Computed values

We ran r²SCAN on Au$_{5}$CuY$_{6}$ (Cmmm) and found that its mean Bader charge (Y) is 1.70 e, its mean Bader charge (Cu) is -1.21 e and its mean Bader charge (Au) is -1.80 e.
We ran HSE on Ba3CoO5 (I4/mcm) and found that its calculated band gap is 2.07 eV.
We ran r²SCAN on AuInMg$_{4}$ (Pmmm) and found that its states at the Fermi level is 0.35 per eV per atom.
We ran r²SCAN on Au$_{4}$LaZn$_{6}$ (P$\bar{6}$m2) and found that its reflectance (450 nm) is 61 %, its reflectance (550 nm) is 71 %, its reflectance (633 nm) is 77 % and its reflectance (650 nm) is 77 %.
When Au$_{2}$GaMg$_{8}$ (C2/m) is calculated with r²SCAN, the absorption of a small sphere in water (400 to 700 nm) is 11 μm²/μm³ and the absorption of a small sphere in water (700 to 1350 nm) is 3.1 μm²/μm³.
When Al$_{5}$PdSc$_{6}$ (Cmmm) is calculated with r²SCAN, the mean Bader basin volume (Sc) is 12.3 Å³, the mean Bader basin volume (Pd) is 27.1 Å³ and the mean Bader basin volume (Al) is 25.7 Å³.
When AlAsHf$_{4}$ (I422) is calculated with r²SCAN, the mean Bader charge (Hf) is 0.71 e, the mean Bader charge (Al) is -0.79 e and the mean Bader charge (As) is -2.07 e.
We ran r²SCAN on AgPdTi (P4/nmm) and found that its elastic constant (C11) is 150 GPa, its elastic constant (C12) is 126 GPa, its elastic constant (C13) is 119 GPa, its elastic constant (C33) is 140 GPa, its elastic constant (C44) is 77.6 GPa and its elastic constant (C66) is 75.1 GPa.